DFT results

r2SCAN predicts that Mg2InN (space group R-3m) has a volume of 17.0 Å³/atom.
r2SCAN gives Cd2Hg3S2Te3 (space group Cm) a mean distance from the Hg site to its 4 nearest neighbours of 2.754 Å.
PBEsol gives Al4B3P3As4 (space group R3m) (-0.75% strain applied along the [0001] axis) a hole mass (harmonic mean over directions) of 0.277 m_e, an energy relative to the unstrained cell of 0.674 meV/atom and a uniaxial stress, positive in tension of -1.594 GPa.
r2SCAN+SOC predicts that AlB2-type WB2 has a density of states within about 0.2 eV of the Fermi level of 0.441 states/eV per atom.